Simulation summary

Crystal & Symmetry & System & Method & Remark & Surface formation energy [J/m2] \\
\hline
TiZrAs$_2$ & R3m & (11$\bar{2}$0) slab, t$_{film}$ = 3.7 Å & DFT-PBEsol & - & 1.39 \\
NiFe$_5$ & C2/m & (010) slab, t$_{film}$ = 10.9 Å & EAM (force field) & not the ground state & 1.71 \\